{"formula": "1T-hafnium disulphide", "sg": "P-3m1", "case": "2D form, 2-layer", "xc": "GLLB-SC", "remark": "doubtful: the result may have an error that comes from the set-up or the analysis", "effective mass of electrons [m_0]": 0.44}
{"formula": "(001) orthorhombic chromium monoboride surface", "case": "14.5 Å slab", "xc": "DFT-PBEsol", "specific surface energy [J m⁻²]": 4.32}
{"formula": "trigonal Ag2F (disilver fluoride)", "sg": "P-3m1", "case": "(10-10) surface plane, 5.0 Å slab", "xc": "SevenNet-l3i5 (machine-learned potential)", "specific surface energy [J m⁻²]": 0.47}
{"formula": "rhombohedral Al4 Au1 Pd1", "sg": "R-3m", "xc": "PET-OMAD-S (machine-learned potential)", "bulk modulus [GPa]": 108}